Relaxed structures from a DFT study of Hf(NMe2)4 adsorbed on Ge(111), with one Cl on each top Ge atom

They can include metastable forms and reference structures, such as a clean host or a free molecule. Learned potentials proposed many of the starting structures, and made any amorphous part.

A slab (C8Cl9Ge54H33HfN4), relaxed in r2SCAN+rVV10 with the first 27 atoms held:
109
Lattice="11.9997 0 0 -5.9999 10.3921 0 0 0 35" pbc="T T F"
H 0 0 5
H 4 0 5
H 8 0 5
H -2 3.464 5
H 2 3.464 5
H 6 3.464 5
H -4 6.928 5
H 0 6.928 5
H 4 6.928 5
Ge 0 0 6.541
Ge 4 0 6.541
Ge 8 0 6.541
Ge -2 3.464 6.541
Ge 2 3.464 6.541
Ge 6 3.464 6.541
Ge -4 6.928 6.541
Ge 0 6.928 6.541
Ge 4 6.928 6.541
Ge 0 2.309 7.357
Ge 4 2.309 7.357
Ge 8 2.309 7.357
Ge -2 5.773 7.357
Ge 2 5.773 7.357
Ge 6 5.773 7.357
Ge -4 9.237 7.357
Ge 0 9.237 7.357
Ge 4 9.237 7.357
Ge 0.003 2.31 9.794
Ge 3.997 2.308 9.792
Ge 8.004 2.315 9.793
Ge -1.998 5.772 9.795
Ge 2.002 5.774 9.795
Ge 6.002 5.77 9.793
Ge -3.995 9.236 9.793
Ge 0.007 9.232 9.792
Ge 4.001 9.239 9.793
Ge 2.001 1.15 10.62
Ge 6.004 1.153 10.591
Ge 10.004 1.156 10.614
Ge 0.004 4.617 10.619
Ge 4.001 4.616 10.614
Ge 8.004 4.622 10.626
Ge -1.992 8.079 10.613
Ge 2.009 8.079 10.625
Ge 6.003 8.081 10.601
Ge 6.006 1.154 13.029
Ge 6.006 8.08 13.04
Ge 1.999 1.147 13.073
Ge 10.006 1.158 13.062
Ge 0.005 4.618 13.072
Ge 4.001 4.617 13.062
Ge 8.002 4.632 13.08
Ge -1.992 8.078 13.06
Ge 2.018 8.077 13.079
Ge 8.001 0.005 13.819
Ge -1.998 3.466 13.847
Ge 2.006 3.457 13.844
Ge 6.002 3.454 13.821
Ge 0.011 6.929 13.847
Ge -1.983 10.39 13.818
Ge 5.996 10.378 13.844
Ge -3.997 6.947 13.855
Ge 4.027 6.92 13.857
Cl 7.975 0.046 15.976
Cl 2.002 3.447 16.006
Cl 5.98 3.405 15.977
Cl -2 3.474 16.01
Cl 0.022 6.927 16.009
Cl 4.137 6.914 16.014
Cl -4.057 7.05 16.011
Cl 5.969 10.305 16.002
Cl -1.935 10.391 15.974
H 1.899 0.853 17.904
H 7.653 4.954 17.902
H 2.53 8.219 17.958
H 3.648 9.559 18.207
H 5.973 5.287 18.331
H -3.345 9.754 18.466
H -0.468 1.351 18.67
C 6.999 5.323 18.704
H -2.578 6.59 18.663
C 3.18 8.703 18.699
C 2.002 0.183 18.768
H 3.06 6.012 18.976
N 7.347 6.669 19.099
N 4.185 7.791 19.2
N -5.279 10.068 19.207
C -0.202 0.743 19.547
H 7.09 4.615 19.545
C -3.264 6.777 19.503
H 2.529 9.079 19.505
H 2.506 0.75 19.566
C 3.588 6.589 19.75
Hf 6.128 8.19 19.691
H -3.045 7.78 19.888
H 10.864 0.338 19.958
H 4.352 5.931 20.179
H 0.221 1.42 20.304
H -3.016 6.062 20.302
H 2.865 6.817 20.547
H 6.329 5.973 21.701
N 6.272 8.076 21.728
H -5.705 10.135 22.137
C 6.306 6.803 22.414
C 6.305 9.178 22.662
H 7.201 6.711 23.049
H 5.431 6.661 23.067
H -4.788 9.152 23.286
H 5.443 9.16 23.348

A slab (C8Cl9Ge54H33HfN4), relaxed in r2SCAN+rVV10 with the first 27 atoms held:
109
Lattice="11.9997 0 0 -5.9999 10.3921 0 0 0 35" pbc="T T F"
H 0 0 5
H 4 0 5
H 8 0 5
H -2 3.464 5
H 2 3.464 5
H 6 3.464 5
H -4 6.928 5
H 0 6.928 5
H 4 6.928 5
Ge 0 0 6.541
Ge 4 0 6.541
Ge 8 0 6.541
Ge -2 3.464 6.541
Ge 2 3.464 6.541
Ge 6 3.464 6.541
Ge -4 6.928 6.541
Ge 0 6.928 6.541
Ge 4 6.928 6.541
Ge 0 2.309 7.357
Ge 4 2.309 7.357
Ge 8 2.309 7.357
Ge -2 5.773 7.357
Ge 2 5.773 7.357
Ge 6 5.773 7.357
Ge -4 9.237 7.357
Ge 0 9.237 7.357
Ge 4 9.237 7.357
Ge 0.003 2.308 9.793
Ge 4.001 2.312 9.794
Ge 8.001 2.307 9.792
Ge -1.996 5.771 9.793
Ge 2.003 5.773 9.795
Ge 6.002 5.771 9.793
Ge -3.997 9.236 9.794
Ge 0.006 9.233 9.794
Ge 4.003 9.235 9.794
Ge 6.001 1.15 10.608
Ge 2.006 1.153 10.612
Ge 10.004 1.153 10.608
Ge 0.006 4.616 10.615
Ge 4.003 4.621 10.621
Ge 8.005 4.616 10.611
Ge -1.994 8.08 10.614
Ge 2.008 8.079 10.623
Ge 6.005 8.078 10.612
Ge 6.002 1.148 13.055
Ge 2.005 1.151 13.06
Ge 10.004 1.154 13.054
Ge 0.007 4.615 13.064
Ge 4.006 4.627 13.072
Ge 8.006 4.615 13.059
Ge -1.993 8.078 13.063
Ge 2.016 8.076 13.074
Ge 6.001 8.076 13.059
Ge 8.006 0 13.831
Ge -1.993 3.461 13.84
Ge 2.01 3.459 13.84
Ge 6.006 3.456 13.823
Ge -3.994 6.925 13.833
Ge 0.01 6.924 13.839
Ge -5.997 10.387 13.823
Ge -1.995 10.386 13.84
Ge 4.015 6.929 13.883
Cl 8.01 0.018 15.989
Cl 6.009 3.445 15.981
Cl -1.993 3.46 15.998
Cl 2.017 3.459 15.999
Cl -3.993 6.923 15.993
Cl 0.025 6.913 15.999
Cl 4.062 6.969 16.047
Cl -1.998 10.377 15.998
Cl 5.994 10.386 15.981
H 2.006 8.136 17.809
H 2.224 5.707 18
H -4.333 9.355 18.038
H 5.956 5.822 18.087
H 11.564 0.358 18.643
H 5.879 4.164 18.689
H 7.429 5.03 18.662
C 2.384 8.223 18.836
C 6.351 5.144 18.858
H 2.904 9.183 18.909
C 2.598 5.849 19.024
H -4.027 7.905 19.006
C -4.418 8.925 19.046
H 3.28 5.024 19.249
N 3.266 7.126 19.175
H 1.508 8.261 19.503
N 6.217 8.924 19.523
C 5.668 10.26 19.622
H 1.729 5.763 19.697
H -3.762 9.512 19.706
H 4.674 10.241 20.084
H 0.3 0.517 20.248
N 6.079 5.648 20.188
Hf 5.052 7.387 20.172
H 6.096 3.77 21.156
H 7.646 4.622 21.162
C 6.558 4.766 21.226
H 2.931 6.512 22.074
N 4.575 7.824 22.096
H 6.327 5.181 22.208
H 6.091 9.229 22.45
C 3.429 7.218 22.745
H 2.685 7.972 23.043
C 5.241 8.774 22.962
H 4.562 9.58 23.278
H 3.72 6.67 23.652
H 5.617 8.292 23.877

A slab (C8Cl9Ge54H33HfN4), relaxed in r2SCAN+rVV10 with the first 27 atoms held:
109
Lattice="11.9997 0 0 -5.9999 10.3921 0 0 0 35" pbc="T T F"
H 0 0 5
H 4 0 5
H 8 0 5
H -2 3.464 5
H 2 3.464 5
H 6 3.464 5
H -4 6.928 5
H 0 6.928 5
H 4 6.928 5
Ge 0 0 6.541
Ge 4 0 6.541
Ge 8 0 6.541
Ge -2 3.464 6.541
Ge 2 3.464 6.541
Ge 6 3.464 6.541
Ge -4 6.928 6.541
Ge 0 6.928 6.541
Ge 4 6.928 6.541
Ge 0 2.309 7.357
Ge 4 2.309 7.357
Ge 8 2.309 7.357
Ge -2 5.773 7.357
Ge 2 5.773 7.357
Ge 6 5.773 7.357
Ge -4 9.237 7.357
Ge 0 9.237 7.357
Ge 4 9.237 7.357
Ge 0.003 2.31 9.794
Ge 4.002 2.308 9.793
Ge 8.003 2.308 9.793
Ge -1.992 5.77 9.795
Ge 2.003 5.772 9.794
Ge 6.003 5.771 9.793
Ge -3.996 9.238 9.793
Ge 0.001 9.237 9.793
Ge 4.003 9.237 9.793
Ge 2.003 1.155 10.615
Ge 6.004 1.154 10.611
Ge 10.005 1.153 10.615
Ge 0.01 4.615 10.625
Ge 4.004 4.615 10.615
Ge 8.007 4.617 10.613
Ge -1.996 8.078 10.613
Ge 2.003 8.082 10.61
Ge 6.007 8.08 10.606
Ge 2.005 1.163 13.062
Ge 6.004 1.155 13.059
Ge 10.006 1.154 13.065
Ge 0.018 4.613 13.078
Ge 4 4.615 13.063
Ge 8.009 4.618 13.062
Ge -1.993 8.08 13.062
Ge 2.003 8.085 13.057
Ge 6.009 8.081 13.051
Ge 4.003 -0.001 13.827
Ge 8.005 0 13.84
Ge -1.989 3.464 13.84
Ge 6.007 3.466 13.833
Ge -3.993 6.926 13.839
Ge 0.009 6.926 13.841
Ge 4.007 6.93 13.819
Ge -5.989 10.386 13.83
Ge 2.017 3.46 13.884
Cl 7.997 0.004 15.999
Cl 2.072 3.419 16.048
Cl -1.977 3.463 16
Cl 6.012 3.462 15.992
Cl -3.995 6.921 15.998
Cl 0.022 6.922 16
Cl 4.004 6.94 15.977
Cl -1.996 10.391 15.986
Cl 6.015 10.363 15.987
H 0.021 2.269 17.82
H 5.693 1.085 18.043
H 0.23 4.7 17.993
H 3.995 4.615 18.089
H 5.462 5.402 18.686
H 3.916 6.276 18.683
H -2.359 10.059 18.672
C 0.41 2.188 18.844
H 0.941 1.233 18.912
C 4.381 5.294 18.863
C 5.61 1.528 19.046
H 5.989 2.552 18.99
C 0.606 4.565 19.017
N 1.285 3.294 19.171
H 1.282 5.396 19.237
N 4.249 1.516 19.533
H -0.458 2.142 19.52
C 3.72 0.173 19.645
H 6.28 0.959 19.709
H -0.263 4.646 19.691
H 2.719 0.182 20.093
Hf 3.071 3.048 20.172
N 4.082 4.798 20.19
H -1.647 9.936 20.29
H 4.076 6.682 21.143
C 4.536 5.687 21.233
H 5.625 5.83 21.196
N 2.593 2.614 22.096
H 0.929 3.899 22.059
H 4.28 5.28 22.212
H 4.135 1.241 22.465
C 1.436 3.206 22.737
C 3.274 1.683 22.971
H 0.703 2.443 23.041
H 2.61 0.866 23.29
H 1.717 3.766 23.641
H 3.637 2.179 23.883

A slab (C8Cl9Ge54H33HfN4), relaxed in r2SCAN+rVV10 with the first 27 atoms held:
109
Lattice="11.9997 0 0 -5.9999 10.3921 0 0 0 35" pbc="T T F"
H 0 0 5
H 4 0 5
H 8 0 5
H -2 3.464 5
H 2 3.464 5
H 6 3.464 5
H -4 6.928 5
H 0 6.928 5
H 4 6.928 5
Ge 0 0 6.541
Ge 4 0 6.541
Ge 8 0 6.541
Ge -2 3.464 6.541
Ge 2 3.464 6.541
Ge 6 3.464 6.541
Ge -4 6.928 6.541
Ge 0 6.928 6.541
Ge 4 6.928 6.541
Ge 0 2.309 7.357
Ge 4 2.309 7.357
Ge 8 2.309 7.357
Ge -2 5.773 7.357
Ge 2 5.773 7.357
Ge 6 5.773 7.357
Ge -4 9.237 7.357
Ge 0 9.237 7.357
Ge 4 9.237 7.357
Ge 0.006 2.313 9.792
Ge 4.003 2.309 9.794
Ge 8.005 2.306 9.792
Ge -1.997 5.772 9.794
Ge 2.004 5.771 9.794
Ge 6.002 5.77 9.794
Ge -3.999 9.237 9.795
Ge 0.002 9.235 9.794
Ge 4 9.23 9.792
Ge 10.011 1.148 10.6
Ge 2.004 1.154 10.614
Ge 6.006 1.153 10.611
Ge 0.006 4.622 10.62
Ge 4.005 4.616 10.62
Ge 8.004 4.614 10.611
Ge -1.997 8.08 10.613
Ge 2 8.076 10.62
Ge 6.003 8.079 10.615
Ge 10.018 1.145 13.041
Ge 2.008 1.154 13.063
Ge 6.01 1.151 13.058
Ge 0.007 4.624 13.071
Ge 4.007 4.614 13.073
Ge 8.008 4.611 13.057
Ge -1.993 8.078 13.061
Ge 1.999 8.073 13.07
Ge 6.005 8.076 13.064
Ge -1.989 3.448 13.816
Ge 2.005 3.462 13.847
Ge 6.012 3.457 13.844
Ge -3.992 6.92 13.833
Ge 4.004 6.925 13.847
Ge -5.986 10.384 13.841
Ge -1.99 10.389 13.832
Ge 2.02 10.39 13.815
Ge -0.003 6.93 13.875
Cl 4.016 0.008 15.989
Cl 8.055 0.008 15.971
Cl 6.028 3.447 16.002
Cl 10.019 3.42 15.973
Cl 1.993 3.473 16.005
Cl 3.987 6.93 16.005
Cl 8.002 6.908 15.99
Cl -0.072 6.975 16.034
Cl -5.97 10.376 15.999
H 6.245 0.023 17.993
H -0.389 4.609 18.032
H 9.081 4.952 18.015
H 1.832 8.412 18.042
H -2.749 8.497 18.2
H -3.531 9.984 18.744
H -4.426 8.449 18.753
C -3.443 8.906 18.951
C -0.449 4.866 19.1
C -2.823 5.209 19.079
C 1.56 8.336 19.105
C 0.055 10.201 19.054
H 5.04 0.144 19.284
H 8.375 5.909 19.326
H 0.516 5.297 19.386
N -1.53 5.786 19.382
H 1.678 7.287 19.397
N 0.212 8.795 19.361
H 6.753 0.429 19.638
H -0.565 3.925 19.659
H 9.005 4.285 19.652
H 2.299 8.92 19.676
Hf -1.224 7.62 20.226
N -2.969 8.638 20.294
H -4.852 8.72 21.247
H -3.961 10.248 21.234
C -3.844 9.157 21.315
N -0.586 7.259 22.122
H -1.406 5.334 22.282
H -3.444 8.931 22.304
H 0.402 9.105 22.291
C -0.817 6.041 22.871
C 0.218 8.2 22.875
H 0.129 5.548 23.144
H 1.195 7.773 23.147
H -1.359 6.238 23.807
H -0.277 8.496 23.812
